At the HSE06 level, Hf3NbAg4Ge8 [I4mm] shows a calculated band gap of 0.00 eV. At the HSE06+D3(BJ) level, GaSI [Pmn2₁] shows a Hill-averaged shear modulus GH of 14.18 GPa, a polycrystalline Young's modulus (Hill) of 34.98 GPa and a ν_VRH of 0.234. According to r2SCAN, a Ru substitutional on Cu in Cu₃Sn [P6₃/mmc] (1 in 18) has a D(E) averaged from about 0.4 eV below to about 0.4 eV above EF of 0.323 states/eV per atom. At the optPBE-vdW level, a Hf substitutional on Nb (15-fold site) in Nb₄Cu₃ [Cmmm] (1 in 16) (remark: doubtful: it includes the strain energy of another functional's geometry) shows a substitution energy of -0.42 eV.